Compound	Space group	Method	Result
Ta5Nb4In2	C2/m	r²SCAN	colour CIELAB (L*) 79; colour CIELAB (a*) 0.00; colour CIELAB (b*) 5; colour CIELAB (C*) 5
ZnRh2Sr	R-3m, #166	r²SCAN	states at the Fermi level per eV per atom of its element (Sr 4d) 0.065; states at the Fermi level per eV per atom of its element (Rh 4d) 1.13; states at the Fermi level per eV per atom of its element (Zn 3d) 0.041
Np3YRb4Se8	R-3m, #166	r2SCAN+rVV10	mean Bader basin volume (Rb) 28.5 Å³; mean Bader basin volume (Y) 15.7 Å³; mean Bader basin volume (Np) 22.5 Å³; mean Bader basin volume (Se) 38.6 Å³
HfH2P2O6	P-3m1, #164	r2SCAN+rVV10	energy above hull 0.0 meV/atom; cohesive energy 5.59 eV/atom; density 4.19 g/cm³; formation energy with spin-orbit coupling -2.355 eV/atom
C8H7CuIN3	P-1, #2	HSE06	computed band gap 2.61 eV
TaV3Se8	R-3m	r2SCAN+rVV10	states at Fermi level with spin-orbit coupling 0.39 per eV per atom
Li5IrO4	C2/m	r²SCAN	net moment 0.00 μB/atom
PbAl5Ba5	P-6m2, #187	r²SCAN	plasma frequency 2.27 eV; rms Fermi velocity 4.86 ×10⁵ m/s; resistivity times mean free path 51.4 ×10⁻¹⁶ Ω m²; lowest plasma frequency 2.07 eV; highest plasma frequency 2.36 eV; resistivity times mean free path along best axis 48.4 ×10⁻¹⁶ Ω m²
Au6GeBi2	P-3m1, #164	r²SCAN	mean Bader charge (Au) -0.33 e; mean Bader charge (Ge) 0.47 e; mean Bader charge (Bi) 0.74 e
Ga2ZnCu2Pt2	C2/m, #12	r²SCAN	reflectance (450 nm) 50 %; reflectance (550 nm) 59 %; reflectance (633 nm) 61 %; reflectance (650 nm) 62 %
SnGa6Te10	C2, #5	r2SCAN+rVV10 shifted to the HSE06 gap	refractive index at 589 nm (at 42° from c) 3.63; refractive index at 589 nm (at 42° from a) 3.78; refractive index at 589 nm (along b) 3.84
LaAgZnGe2	I-4m2	r²SCAN	density 7.44 g/cm³